Simulation summary

Formula	Space group	System	Method	Electron affinity [eV]
RbBa2TaO5	Immm	(100) surface, 4.0 Å film	r2SCAN	0.91